Computed values

- MgGeAs2 in Pna2_1, no. 33, (010) surface, slab thickness = 12.6 Å: DFT (PBEsol) specific surface energy 0.54 J m⁻²
- CdZnPF in P-6m2, no. 187, (11-20) surface, slab thickness = 8.1 Å: revPBE (remark: doubtful: it includes the strain energy of another functional's geometry) specific surface energy 0.11 J m⁻²
- InGaPAs in R3m, no. 160, (11-20) surface, slab thickness = 4.1 Å: DFT (PBE) (remark: doubtful: it includes the strain energy of another functional's geometry) specific surface energy 0.38 J m⁻²
- ordered Sn0.5Ge0.5O2 in P2_1/c, no. 14, (001) surface, slab thickness = 5.1 Å: DFT (PBE) specific surface energy 1.14 J m⁻²
- NbMo in Cmmm, no. 65, (010) surface, slab thickness = 18.4 Å: AM05 (remark: doubtful: it includes the strain energy of another functional's geometry) specific surface energy 2.70 J m⁻²
- Mo3B2 in P4/mbm, no. 127, (100) surface, slab thickness = 12.0 Å: DFT (PBE) specific surface energy 3.06 J m⁻²
- InGa2Al3Sb6 in P31m, no. 157, (10-10) surface, slab thickness = 6.7 Å: DFT (PBE) specific surface energy 0.44 J m⁻²
- HfWO4 in P21, (100) surface, 14.9 Å film: DFT (PBE) specific surface energy 1.08 J m⁻²
- Ti2AgCu in P4mm, (110) surface, 4.5 Å film: DFT (PBEsol) specific surface energy 1.86 J m⁻²
- ZrWSi in Ima2, no. 46, (010) surface, slab thickness = 12.5 Å: PW91 (remark: doubtful: it includes the strain energy of another functional's geometry) specific surface energy 2.75 J m⁻²
- orthorhombic NiGe, (001) surface, slab thickness = 11.5 Å: MACE-MPA-0 (machine-learned potential) specific surface energy 1.24 J m⁻²
- RuO2 in P4_2/mnm, no. 136, (100) surface, slab thickness = 4.5 Å: SevenNet-0 (machine-learned potential) specific surface energy 1.30 J m⁻²